r2SCAN gives PdRhP [P4/nmm, No. 129] a L* value of 75, a CIELAB a* of 2, a CIE 1976 b* coordinate of 4 and a chroma in the CIE L*a*b* colour space of 4.
r2SCAN predicts that W₂Nb [I4/mmm, No. 139] has a L* value of 79, a CIELAB a* of 2, a CIE 1976 b* coordinate of 2 and a chroma in the CIE L*a*b* colour space of 3.
r2SCAN gives Al₄ScY [F4̄3m, No. 216] a L* value of 84, a CIELAB a* of -1, a CIE 1976 b* coordinate of 7 and a chroma in the CIE L*a*b* colour space of 8.
r2SCAN gives Ga₃Pd₄NiLa₂ [P4̄m2, No. 115] a L* value of 80, a CIELAB a* of 3, a CIE 1976 b* coordinate of 9 and a chroma in the CIE L*a*b* colour space of 10.